Task: estimate the r²SCAN result for a neutral aluminum monovacancy (site 1 of 2) in LiHAlPO5 [P-1, no. 2] (36-atom cell) (remark: doubtful: differences from other cells or methods may come from unequal k-meshes, smearings or other settings).
Answer: largest local magnetic moment (spin contribution) 0.368 Bohr magnetons

Q: What does WC give for a neutral fluorine monovacancy (3-fold site) in CaAg2GeF8 [Cmmm, no. 65] (24-atom cell) (remark: doubtful)?
A: The cell spin magnetic moment is 0.185 Bohr magnetons and the largest local magnetic moment (spin contribution) is 0.054 Bohr magnetons.

Q: What does HSE06 give for the (010) face of Sc5ZrRh6 [Cmmm, no. 65] (13.5 Å film)?
A: The theoretical band gap E_g is 0.0 eV.

Q: What does PBEsol give for TaAg3Pt [Cm, no. 8]?
A: The theoretical band gap E_g is 0.0 eV.

Q: What does SCAN+rVV10 give for the (010) surface of MgCdZnSe3 [Imm2] (8.3 Å film)?
A: The electron affinity (EA) is 3.9 eV.

Task: estimate the PET-OMat-S (machine-learned potential) result for the (111) face of Cs2UBr6 (cesium hexabromouranate(IV)) [Fm-3m, no. 225] (12.7 Å film).
Answer: surface energy per unit area 0.0 J m-2

Task: estimate the PBEsol result for I substituting for Se (site 3 of 4) in Cd2ZnSSe2 [Pm] (1 in 8).
Answer: substitution energy 1.1 eV

Task: estimate the HSE06@PBE result for the (0001) surface of α-quartz SiO2 [P3221] (9.1 Å film).
Answer: electron affinity (EA) 4.0 eV
As measured, SiO2 (phase not stated) has an electron affinity of 0.9 eV.

Q: What does PBEsol give for the (001) surface of Ir5Rh4 [Immm] (17.1 Å film)?
A: The density of electronic states g(E) within roughly 0.2 eV on either side of the Fermi level is 1.124 states/eV per atom.

Task: estimate the r²SCAN result for a substitutional nitrogen impurity at the carbon site in Si7C [I-42m, no. 121] (1 in 8).
Answer: lattice parameter along the a axis 5.185 angstrom, lattice parameter c 10.19 angstrom, average bond length at the dopant site (4 nearest neighbors) 1.946 angstrom and change in average atomic volume -0.264 %

Task: estimate the r2SCAN+D4 result for ordered Cd0.5Zn0.5S0.75Se0.25 [R3m, no. 160].
Answer: hole effective mass (harmonic mean over directions) 0.372 m0

Q: What does r²SCAN give for VW3 [Fm-3m]?
A: The density of electronic states g(E) within roughly 0.2 eV on either side of the Fermi level is 0.389 states/eV per atom and the Fermi velocity averaged over the Fermi surface is 7.238 10⁵ m/s.

Task: estimate the PBEsol+DMFT result for Rb2NiCl5 [I4mm, no. 107].
Answer: maximum PM-phase persistent d-shell moment 1.028 Bohr magnetons and maximum short-time (τ = 0) d-shell moment 1.387 Bohr magnetons

Task: estimate the r2SCAN+D3(BJ)-ATM result for Zn4P6N12Se [I-43m, no. 217].
Answer: theoretical maximum gap around the Fermi energy 4.890 eV and theoretical electronic gap between occupied and empty levels 4.890 eV

Task: estimate the PBEsol result for a neutral potassium monovacancy in cubic perovskite potassium nickel trifluoride (40-atom cell) (remark: doubtful).
Answer: cell spin magnetic moment 0.001 Bohr magnetons and largest local magnetic moment (spin contribution) 1.542 Bohr magnetons

Q: What does PET-OMat-S+D3(BJ) (machine-learned potential) give for the (100) surface of RbSrSb [P4/nmm] (11.2 Å film)?
A: The surface energy per unit area is 0.4 J m-2.